r²SCAN gives V4WCr5 [P4/mmm] a V 3d partial density of states at the Fermi level per eV per V atom of 0.81, a W 5d partial density of states at the Fermi level per eV per W atom of 0.21 and a Cr 3d partial density of states at the Fermi level per eV per Cr atom of 0.65. r²SCAN gives K₂Sn₂Ge₂O₇ [P3̄m1] a calculated band gap Eg of 2.84 eV. r²SCAN gives ScVN₂ [R3̄m] a calculated band gap Eg of 0.00 eV. r2SCAN+rVV10 predicts that C5H9Br4FeN2 [P21] has a Bader partial charge averaged over N sites of -1.34 e, a Bader partial charge averaged over H sites of 0.11 e, a Bader partial charge averaged over Fe sites of 1.34 e, a Bader partial charge averaged over C sites of 0.51 e and a Bader partial charge averaged over Br sites of -0.54 e.